Calculated properties

Electrons in IrAl3 (P63/mmc) was studied in r²SCAN+SOC (remark: The undoped crystal's own electrons and holes change the coefficient by 10 μV/K or more up to 10²¹ per cm³ at 300 K, up to 10²¹ at 600 K and up to 10²¹ at 900 K, and the second set's often at heavier doping and lower temperature too. Those values hang on the overlap, and on giving electrons and holes the same relaxation time. HSE06 gives these bands no gap), where its Seebeck coefficient α for a doping density of 1e+18/cm³ at 600 K equals -7 μV K⁻¹, its Seebeck coefficient α for a doping density of 1e+19/cm³ at 600 K equals -7 μV K⁻¹, its Seebeck coefficient α for a doping density of 1e+20/cm³ at 600 K equals -7 μV K⁻¹ and its Seebeck coefficient α for a doping density of 1e+21/cm³ at 600 K equals -6 μV K⁻¹. Within r2SCAN, sodium dimolybdate (Na2Mo2O7) (Cmce) is found to have an rms vibrational amplitude of sodium along a single axis at T = 0 K of 0.069 Å, an rms vibrational amplitude of molybdenum along a single axis at T = 0 K of 0.037 Å and an rms vibrational amplitude of oxygen along a single axis at T = 0 K of 0.064 Å.